the reactant complex of the gas-phase ligand exchange SiH3OCH3 + BH3 → SiH4 + BH2OCH3 (singlet) was studied in ωB97X-D3(BJ), where its B-O distance (bond that the reaction forms) equals 1.64 Å and its B-O Mayer bond order (bond that the reaction forms) equals 0.51. Hf_Al in RuAl(110) (top surface layer, Al/Ru-terminated) was studied in rev-vdW-DF2, where its height of Hf above the clean surface's top atoms equals 0.14 Å, its displacement of Hf from the lattice site equals 0.14 Å, its distance from Hf to the nearest Ru equals 2.65 Å, its distance from Hf to the nearest Al equals 3.03 Å, its Bader charge of Hf equals 1.26 e and its largest displacement of a host atom equals 0.08 Å. Li on Mg's site next to interstitial H in MgO (space group Fm-3m) (charge 0, Cs symmetry, local vibrational mode: the 2nd highest of 2, a bend or wag of H across its bond to O) was studied in r2SCAN meta-GGA, where its share of the mode's kinetic energy (on the defect's H) equals 0.91, its share of the mode's kinetic energy (on the defect's Li) equals 0.05 and its angle of the motion from a ⟨110⟩ direction (for the defect's H) equals 20 degrees. The removal of one surface atom as H2O(g) on initially bare rutile SnO2(110), after adsorbing 1.6 HF per nm² (1.29 nm² cell) was studied in HSE06//r²SCAN+rVV10 (remark: not checked against measurements; an upper bound; sensitive to the slab's thickness), where its removal energy (at the easiest site found, with any ligands taken from the surface) equals 3.95 eV.